First-principles data

DFT-PBE run on Bi2ClO4PSb2 [Cm] finished: D_calc = 6.975 g/cm^3, mean nearest-neighbour distance = 2.308 angstrom, a = 12.61 angstrom, b-axis lattice constant = 3.790 angstrom, cell length c = 8.090 angstrom, lattice parameter β (conventional cell) = 102.7 °
DFT-PBEsol run on AlGa2InO6 [R3] finished: D_calc = 6.168 g/cm^3, mean nearest-neighbour distance = 1.937 angstrom, a = 5.078 angstrom, cell length c = 13.64 angstrom, Al–neighbour distance averaged over the 6 closest atoms = 1.932 angstrom, Ga–neighbour distance averaged over the 6 closest atoms = 2.022 angstrom